Formula; Method; Birefringence at 589 nm, if that lies below the direct gap; Refractive index at 589 nm, if that lies below the direct gap
cubic CsFeO2; r2SCAN+U with independent particles and r2SCAN+U's gap, at 589 nm; 0.000; 2.05